Task: estimate the r²SCAN result for a self-localized hole in MgP2O6 in C2/c.
Answer: polaron self-trapping energy 1.04 eV, height of the level above the top of the valence band 2.54 eV, structural distortion energy ΔE_dist 1.50 eV and hopping barrier 0.23 eV

Q: What does r²SCAN give for a self-trapped hole in SrSc2F8 in C2/m?
A: The polaron self-trapping energy is 1.87 eV, the height of the level above the top of the valence band is 4.32 eV and the structural distortion energy ΔE_dist is 2.45 eV.

Task: estimate the r²SCAN result for a self-trapped hole in Cs2HfF6 in P-3m1.
Answer: polaron self-trapping energy 1.89 eV, height of the level above the top of the valence band 4.71 eV and structural distortion energy ΔE_dist 2.82 eV

Task: estimate the r²SCAN result for a self-trapped electron in ilmenite-type ZnTiO3 in R-3.
Answer: polaron self-trapping energy 0.50 eV, level position below the CBM 1.31 eV, structural distortion energy ΔE_dist 0.81 eV and hopping barrier 0.07 eV

Q: What does r²SCAN give for a self-localized hole in TbErAg2Se4 in Cmm2 (remark: no self-trapped carrier was found)?
A: The polaron self-trapping energy is 0.00 eV.

Q: What does r²SCAN give for a self-localized hole in CaGa2S4 in Fddd?
A: The polaron self-trapping energy is 0.09 eV, the height of the level above the top of the valence band is 0.79 eV and the structural distortion energy ΔE_dist is 0.70 eV.

Q: What does r²SCAN give for a self-localized hole in BiB2O4F in P3_2?
A: The polaron self-trapping energy is 0.90 eV, the height of the level above the top of the valence band is 2.33 eV and the structural distortion energy ΔE_dist is 1.43 eV.

Task: estimate the r²SCAN result for a self-localized hole in wurtzite-derived ZnSiN2 (remark: no self-trapped carrier was found).
Answer: polaron self-trapping energy 0.00 eV